Simulation summary

formula & system & functional & remark & E$_{th}$ (thermochemical, 0 K) [eV] \\
\hline
dissociative electron attachment to gas-phase Ge(O)H yielding O⁻ and GeH & - & r2SCAN-D4//ωB97X-D3(BJ) & not checked against measurements & 3.31 \\
gas-phase dissociative electron attachment e⁻ + GaMe2(OH) → GaMe2⁻ + OH & - & CCSD(T)//ωB97X-D3(BJ) & not checked against measurements & 3.71 \\
gas-phase ion-pair formation e⁻ + SiMe2(CF3) → SiMe(CF3)⁻ + CH3⁺ + e⁻ & - & CCSD(T)//ωB97X-D3(BJ) & not checked against measurements & 11.10 \\
dissociative electron attachment to gas-phase BF$_{3}$ yielding F⁻ and BF$_{2}$ & - & PBE0-D3(BJ)//ωB97X-D3(BJ) & not checked against measurements & 3.89 \\
Fe(CO)$_{3}$⁻ formation from gaseous Fe(CO)$_{3}$(N$_{2}$) by electron-induced dipolar dissociation with loss of N$_{2}$⁺ & - & PBE0-D3(BJ)//ωB97X-D3(BJ) & not checked against measurements; a ground state's spin is unsure & 14.83 \\
gas-phase dissociative electron attachment e⁻ + AlH(NMe3) → AlH⁻ + NMe3 & - & CCSD(T)//ωB97X-D3(BJ) & not checked against measurements & 0.55 \\
gas-phase dissociative electron attachment e⁻ + GaMe2F → GaMeF⁻ + CH3 & - & ωB97M-V//ωB97X-D3(BJ) & not checked against measurements & 1.55 \\
gas-phase dissociative electron attachment e⁻ + Ga(EtCp)Me2 → Ga(EtCp)Me + CH3⁻ & - & ωB97M-V//ωB97X-D3(BJ) & not checked against measurements & 3.07 \\
gas-phase dissociative ionization e⁻ + AlBr3(OMe2) → AlBr3⁺ + Me2O + 2 e⁻ & - & PBE0-D3(BJ)//ωB97X-D3(BJ) & not checked against measurements & 11.56 \\
gas-phase electron-impact dissociative ionization e + WF$_{3}$Cl$_{2}$ → WF$_{3}$Cl⁺ + Cl + 2e & - & r2SCAN-D4//ωB97X-D3(BJ) & not checked against measurements & 11.92 \\
the gas-phase ion-pair formation e⁻ + CH3CHFCH3 → CH3CFCH3⁺ + H⁻ + e⁻ & parent molecule: 2-fluoropropane & B2GP-PLYP-D3(BJ)//ωB97X-D3(BJ) & not checked against measurements & 10.62 \\
the gas-phase ion-pair formation e⁻ + nBuSH → CH3CH2CH2CHSH⁺ + H⁻ + e⁻ & parent molecule: 1-butanethiol & r2SCAN-D4//ωB97X-D3(BJ) & not checked against measurements & 9.82 \\
the gas-phase dissociative electron attachment e⁻ + MgCl(SH) → Mg(SH) + Cl⁻ & - & B2GP-PLYP-D3(BJ)//ωB97X-D3(BJ) & not checked against measurements & 1.18 \\
the gas-phase dissociative electron attachment e⁻ + AlH3(OH2) → AlH2(OH2)⁻ (as loosely held pieces) + H & - & PBE0-D3(BJ)//ωB97X-D3(BJ) & not checked against measurements & 2.62 \\
gas-phase reaction e + CoCl$_{2}$(AsH$_{3}$) → CoCl(AsH$_{3}$) + Cl⁺ + 2e & - & B2GP-PLYP-D3(BJ)//ωB97X-D3(BJ) & not checked against measurements & 16.04 \\
gas-phase ion-pair formation e⁻ + SiMe(NEt2) → SiMe⁻ + NEt2⁺ (rearranged) + e⁻ & - & PBE0-D3(BJ)//ωB97X-D3(BJ) & not checked against measurements & 8.08 \\
gas-phase ion-pair formation e⁻ + SiF2(SMe) → SiF2⁺ + SMe⁻ + e⁻ & - & ωB97M-V//ωB97X-D3(BJ) & not checked against measurements & 10.45 \\
Rh(OH)⁻ formation through loss of neutral OH in DEA to gaseous Rh(OH)$_{2}$ & - & PBE0-D3(BJ)//ωB97X-D3(BJ) & not checked against measurements; a ground state's spin is unsure & 2.31 \\
dissociative attachment process e + FeF$_{3}$ → F + FeF$_{2}$⁻ in the gas phase & - & ωB97M-V//ωB97X-D3(BJ) & not checked against measurements; unsure, as CCSD(T) disagrees & 1.87 \\
the gas-phase dissociative ionization e⁻ + CoOCl2 → CoOCl + Cl⁺ + 2 e⁻ & - & PBE0-D3(BJ)//ωB97X-D3(BJ) & not checked against measurements; the double hybrid and the other functionals disagree & 14.74 \\
the gas-phase ion-pair formation e⁻ + HCOCl → CHCl⁺ + O⁻ + e⁻ & - & ωB97M-V//ωB97X-D3(BJ) & not checked against measurements & 15.40 \\
gas-phase dissociative ionization e⁻ + SiH2(iBu) → SiH(iBu)⁺ + H + 2 e⁻ & - & PBE0-D3(BJ)//ωB97X-D3(BJ) & not checked against measurements & 10.50 \\
dissociative electron attachment to gas-phase CHF$_{2}$Br yielding H⁻ and CF$_{2}$Br & - & PBE0-D3(BJ)//ωB97X-D3(BJ) & not checked against measurements & 3.50 \\
gas-phase electron-impact dissociative ionization IrH2Cl2 + e⁻ → H⁺ + IrHCl2 + 2e⁻ & - & ωB97M-V//ωB97X-D3(BJ) & not checked against measurements & 16.16 \\